Computed values

Task: estimate the DFT-r2SCAN result for calcium nickel copper germanide (Ca2Ni3CuGe2) (#156).
Answer: electronic DOS in a window of about ±0.4 eV centered on the Fermi energy 0.487 states/eV per atom

Task: estimate the DFT-HSE06 result for MgZnPb2Bi4 intermetallic (#123) (1 + 1 superlattice).
Answer: electronic DOS in a window of about ±0.4 eV centered on the Fermi energy 0.454 states/eV per atom

Task: estimate the PET-OMAD-S+D3(BJ) (machine-learned potential) result for Li2SiTe3 (#44).
Answer: formation energy per atom -0.44 eV per atom

Task: estimate the SevenNet-0 (machine-learned potential) result for KGaOS (#25).
Answer: formation energy per atom -1.25 eV per atom